First-principles data

PET-OMat-S (machine-learned potential) gives cubic SnAlCa$_6$O$_2$ (space group Fm$\bar{3}$m) a G$_{VRH}$ of 37.68 GPa, a modulus of elasticity (Hill average) of 90.71 GPa, a single-crystal elastic constant C11 of 85.90 GPa, a single-crystal elastic constant C12 of 33.58 GPa, a single-crystal elastic constant C44 of 48.13 GPa and a VRH Poisson's ratio of 0.204.

MACE-MPA-0 (machine-learned potential) predicts that tetragonal Al$_3$Cu$_2$Pd (space group P4/mmm) has a G$_{VRH}$ of 31.85 GPa, a modulus of elasticity (Hill average) of 88.22 GPa, a single-crystal elastic constant C11 of 132.0 GPa, a single-crystal elastic constant C12 of 122.7 GPa, a single-crystal elastic constant C13 of 118.0 GPa and a single-crystal elastic constant C33 of 183.4 GPa.

MACE-MPA-0 (machine-learned potential) predicts that tetragonal CuPt$_8$ (space group I4/mmm) has a G$_{VRH}$ of 62.99 GPa, a modulus of elasticity (Hill average) of 173.9 GPa, a single-crystal elastic constant C11 of 339.9 GPa, a single-crystal elastic constant C12 of 175.6 GPa, a single-crystal elastic constant C13 of 213.4 GPa and a single-crystal elastic constant C33 of 290.8 GPa.

PBEsol gives monoclinic Pb$_2$AgLiS$_3$ (space group Cm) (constrained to the NaLiPb$_2$S$_3$ lattice) a G$_{VRH}$ of 14.23 GPa, a modulus of elasticity (Hill average) of 34.61 GPa, a VRH Poisson's ratio of 0.216, a polycrystalline P-wave velocity of 2.601 km s⁻¹ and a polycrystalline shear wave velocity of 1.565 km s⁻¹.

PET-MAD-S 1.6 (machine-learned potential) gives Fr2NiF6 (space group Fm-3m) a G$_{VRH}$ of 10.06 GPa, a modulus of elasticity (Hill average) of 27.10 GPa, a single-crystal elastic constant C11 of 44.26 GPa, a single-crystal elastic constant C12 of 22.27 GPa, a single-crystal elastic constant C44 of 9.48 GPa and a VRH Poisson's ratio of 0.347.

MACE-MPA-0 (machine-learned potential) gives monoclinic PbTi$_2$LiO$_6$ (space group C2/c) a G$_{VRH}$ of 32.73 GPa, a modulus of elasticity (Hill average) of 85.11 GPa, a VRH Poisson's ratio of 0.300, a polycrystalline P-wave velocity of 4.897 km s⁻¹, a polycrystalline shear wave velocity of 2.618 km s⁻¹ and a θ$_D$ from elastic constants of 360.2 K.

MACE-MPA-0 (machine-learned potential) predicts that CoNi3Mn2 (space group P3m1) has a G$_{VRH}$ of 82.79 GPa, a modulus of elasticity (Hill average) of 214.3 GPa, a single-crystal elastic constant C11 of 311.9 GPa, a single-crystal elastic constant C12 of 124.8 GPa, a single-crystal elastic constant C13 of 81.18 GPa and a single-crystal elastic constant C33 of 361.8 GPa.

SevenNet-0+D3(BJ) (machine-learned potential) predicts that hexagonal TaNaO$_2$ (space group P6$_3$/mmc) has a G$_{VRH}$ of 80.21 GPa, a modulus of elasticity (Hill average) of 208.5 GPa, a single-crystal elastic constant C11 of 294.5 GPa, a single-crystal elastic constant C12 of 177.1 GPa, a single-crystal elastic constant C13 of 93.89 GPa and a single-crystal elastic constant C33 of 263.9 GPa.

SevenNet-l3i5 (machine-learned potential) gives orthorhombic TiPtMo (space group Cmmm) (remark: doubtful: it relaxed to a cell whose proportions differ from the given one's by over 8%) a G$_{VRH}$ of 50.20 GPa, a modulus of elasticity (Hill average) of 139.5 GPa, a VRH Poisson's ratio of 0.389, a polycrystalline P-wave velocity of 4.814 km s⁻¹, a polycrystalline shear wave velocity of 2.051 km s⁻¹ and a θ$_D$ from elastic constants of 275.6 K.

MACE-MPA-0 (machine-learned potential) predicts that tetragonal Ta$_5$Nb$_2$ (space group I4/mmm) has a G$_{VRH}$ of 20.58 GPa, a modulus of elasticity (Hill average) of 59.56 GPa, a single-crystal elastic constant C11 of 233.6 GPa, a single-crystal elastic constant C12 of 163.0 GPa, a single-crystal elastic constant C13 of 165.3 GPa and a single-crystal elastic constant C33 of 241.0 GPa.

PET-OMAD-S (machine-learned potential) gives triclinic HgSn$_2$Pb$_2$Te$_5$ (space group P1) a G$_{VRH}$ of 15.60 GPa, a modulus of elasticity (Hill average) of 41.53 GPa, a VRH Poisson's ratio of 0.331, a polycrystalline P-wave velocity of 2.787 km s⁻¹, a polycrystalline shear wave velocity of 1.401 km s⁻¹ and a θ$_D$ from elastic constants of 148.7 K.

PET-OMAD-S (machine-learned potential) predicts that monoclinic AgHSe (space group Cc) (remark: doubtful: the cell is unstable against strain in DFT) has a G$_{VRH}$ of 8.19 GPa, a modulus of elasticity (Hill average) of 22.34 GPa, a VRH Poisson's ratio of 0.364, a polycrystalline P-wave velocity of 2.603 km s⁻¹, a polycrystalline shear wave velocity of 1.204 km s⁻¹ and a θ$_D$ from elastic constants of 152.9 K.

PET-OMat-S (machine-learned potential) gives monoclinic Al$_4$Se$_3$S$_2$ (space group C2/m) a G$_{VRH}$ of 33.86 GPa, a modulus of elasticity (Hill average) of 84.35 GPa, a VRH Poisson's ratio of 0.246, a polycrystalline P-wave velocity of 5.160 km s⁻¹, a polycrystalline shear wave velocity of 2.996 km s⁻¹ and a θ$_D$ from elastic constants of 364.6 K.

PET-OMAD-S (machine-learned potential) predicts that tetragonal GaZnPdPt (space group P4mm) has a G$_{VRH}$ of 48.02 GPa, a modulus of elasticity (Hill average) of 131.3 GPa, a single-crystal elastic constant C11 of 237.4 GPa, a single-crystal elastic constant C12 of 118.8 GPa, a single-crystal elastic constant C13 of 145.9 GPa and a single-crystal elastic constant C33 of 191.9 GPa.

rev-vdW-DF2 predicts that rhombohedral PtHf$_2$S$_6$ (space group R$\bar{3}$) has a G$_{VRH}$ of 18.93 GPa, a modulus of elasticity (Hill average) of 48.23 GPa, a single-crystal elastic constant C11 of 105.6 GPa, a single-crystal elastic constant C12 of 39.70 GPa and a single-crystal elastic constant C13 of 13.22 GPa.

MACE-MPA-0 (machine-learned potential) predicts that Ba3GeSe4 (space group P4/mmm) has a G$_{VRH}$ of 22.88 GPa, a modulus of elasticity (Hill average) of 58.45 GPa, a single-crystal elastic constant C11 of 75.59 GPa, a single-crystal elastic constant C12 of 39.25 GPa, a single-crystal elastic constant C13 of 16.55 GPa and a single-crystal elastic constant C33 of 97.83 GPa.

PBEsol gives rhombohedral TaNi$_2$ScO$_6$ (space group R3) a G$_{VRH}$ of 71.59 GPa, a modulus of elasticity (Hill average) of 191.0 GPa, a single-crystal elastic constant C11 of 280.4 GPa, a single-crystal elastic constant C12 of 142.4 GPa and a single-crystal elastic constant C13 of 150.0 GPa.

PET-OMat-S (machine-learned potential) predicts that monoclinic Au$_6$Hf$_4$CdMg$_3$ (space group Pm) has a G$_{VRH}$ of 25.98 GPa, a modulus of elasticity (Hill average) of 71.72 GPa, a VRH Poisson's ratio of 0.380, a polycrystalline P-wave velocity of 3.337 km s⁻¹, a polycrystalline shear wave velocity of 1.467 km s⁻¹ and a θ$_D$ from elastic constants of 180.3 K.

SevenNet-0 (machine-learned potential) gives orthorhombic In$_3$RbI$_4$ (space group Cmmm) a G$_{VRH}$ of 2.85 GPa, a modulus of elasticity (Hill average) of 8.02 GPa, a VRH Poisson's ratio of 0.409, a polycrystalline P-wave velocity of 2.131 km s⁻¹, a polycrystalline shear wave velocity of 0.835 km s⁻¹ and a θ$_D$ from elastic constants of 77.71 K.

SevenNet-l3i5 (machine-learned potential) gives RuNiPt5Al (space group Pmm2) a G$_{VRH}$ of 45.93 GPa, a modulus of elasticity (Hill average) of 130.0 GPa, a VRH Poisson's ratio of 0.415, a polycrystalline P-wave velocity of 4.382 km s⁻¹, a polycrystalline shear wave velocity of 1.670 km s⁻¹ and a θ$_D$ from elastic constants of 230.5 K.

WC predicts that HfRh3B (space group Pm-3m) has a G$_{VRH}$ of 111.5 GPa, a modulus of elasticity (Hill average) of 290.5 GPa, a single-crystal elastic constant C11 of 439.7 GPa, a single-crystal elastic constant C12 of 148.1 GPa, a single-crystal elastic constant C44 of 93.11 GPa and a VRH Poisson's ratio of 0.303.

SevenNet-l3i5 (machine-learned potential) predicts that trigonal La$_2$Cs$_2$TeSe$_3$ (space group P3m1) has a G$_{VRH}$ of 12.74 GPa, a modulus of elasticity (Hill average) of 32.87 GPa, a single-crystal elastic constant C11 of 44.79 GPa, a single-crystal elastic constant C12 of 18.95 GPa, a single-crystal elastic constant C13 of 16.36 GPa and a single-crystal elastic constant C33 of 41.86 GPa.

SevenNet-0 (machine-learned potential) gives orthorhombic Zn$_4$Pd$_4$La$_3$ (space group Immm) a G$_{VRH}$ of 10.31 GPa, a modulus of elasticity (Hill average) of 29.60 GPa, a VRH Poisson's ratio of 0.436, a polycrystalline P-wave velocity of 3.365 km s⁻¹, a polycrystalline shear wave velocity of 1.135 km s⁻¹ and a θ$_D$ from elastic constants of 139.7 K.

MACE-MPA-0 (machine-learned potential) predicts that trigonal WRhBaO$_6$ (space group P312) has a G$_{VRH}$ of 29.26 GPa, a modulus of elasticity (Hill average) of 77.57 GPa, a single-crystal elastic constant C11 of 137.2 GPa, a single-crystal elastic constant C12 of 69.34 GPa, a single-crystal elastic constant C13 of 43.63 GPa and a single-crystal elastic constant C33 of 97.97 GPa.

SevenNet-0 (machine-learned potential) predicts that rhombohedral Al$_3$Tl$_2$In$_2$As$_7$ (space group R3m) has a G$_{VRH}$ of 18.56 GPa, a modulus of elasticity (Hill average) of 49.70 GPa, a single-crystal elastic constant C11 of 75.76 GPa, a single-crystal elastic constant C12 of 37.48 GPa, a single-crystal elastic constant C13 of 36.45 GPa and a single-crystal elastic constant C33 of 91.59 GPa.

PET-MAD-S 1.6 (machine-learned potential) gives rhombohedral ZrLaN$_2$ (space group R$\bar{3}$m) a G$_{VRH}$ of 110.3 GPa, a modulus of elasticity (Hill average) of 270.5 GPa, a single-crystal elastic constant C11 of 292.1 GPa, a single-crystal elastic constant C12 of 68.61 GPa, a single-crystal elastic constant C13 of 112.8 GPa and a single-crystal elastic constant C33 of 321.1 GPa.

BEEF-vdW gives monoclinic PbSn$_2$MgTe$_4$ (space group P2/m) a G$_{VRH}$ of 22.52 GPa, a modulus of elasticity (Hill average) of 56.42 GPa, a VRH Poisson's ratio of 0.253, a polycrystalline P-wave velocity of 3.331 km s⁻¹ and a polycrystalline shear wave velocity of 1.915 km s⁻¹.

PET-MAD-S 1.6 (machine-learned potential) gives tetragonal GaSb (gallium antimonide) (space group I$\bar{4}$m2) a G$_{VRH}$ of 29.00 GPa, a modulus of elasticity (Hill average) of 74.70 GPa, an energy relative to wurtzite of 288.2 meV/atom, a VRH Poisson's ratio of 0.288, a polycrystalline P-wave velocity of 3.790 km s⁻¹ and a polycrystalline shear wave velocity of 2.068 km s⁻¹. Experiment gives GaSb (F-43m) a longitudinal speed of sound of 4.26 km/s (298 K) and a transverse speed of sound of 2.52 km/s. Experiment gives GaSb (sphalerite, F-43m) a Young's modulus of 76 GPa. Experiment gives GaSb (zincblende, F-43m) a shear modulus of 35.4 GPa (isotropic polycrystal average) and a Poisson's ratio of 0.31.

PET-OMat-S (machine-learned potential) gives rhombohedral In$_3$AuZr$_2$ (space group R$\bar{3}$m) a G$_{VRH}$ of 49.98 GPa, a modulus of elasticity (Hill average) of 128.6 GPa, a single-crystal elastic constant C11 of 152.0 GPa, a single-crystal elastic constant C12 of 50.62 GPa, a single-crystal elastic constant C13 of 79.03 GPa and a single-crystal elastic constant C33 of 200.6 GPa.

PBEsol predicts that monoclinic Zn$_2$CaCs$_2$S$_4$ (space group C2/m) (constrained to the Cs$_2$CaCd$_2$S$_4$ lattice) has a G$_{VRH}$ of 13.10 GPa, a modulus of elasticity (Hill average) of 31.94 GPa, a VRH Poisson's ratio of 0.218, a polycrystalline P-wave velocity of 3.125 km s⁻¹ and a polycrystalline shear wave velocity of 1.876 km s⁻¹.

PET-OMAD-S (machine-learned potential) gives orthorhombic SnCdCu$_2$Se$_3$Te (space group Ama2) a G$_{VRH}$ of 18.50 GPa, a modulus of elasticity (Hill average) of 49.93 GPa, a highest Gamma-point phonon wavenumber of the calculated cell of 217.3 cm^-1, an energy difference ΔE with respect to the Cm ordered configuration of 6.817 meV/atom, a VRH Poisson's ratio of 0.350 and a polycrystalline P-wave velocity of 3.675 km s⁻¹.

PET-OMat-S (machine-learned potential) predicts that rhombohedral SnFeBiSrO$_6$ (space group R3) (remark: not the ground state) has a G$_{VRH}$ of 61.65 GPa, a modulus of elasticity (Hill average) of 158.8 GPa, a single-crystal elastic constant C11 of 229.8 GPa, a single-crystal elastic constant C12 of 111.5 GPa, a single-crystal elastic constant C13 of 68.33 GPa and a single-crystal elastic constant C33 of 183.3 GPa.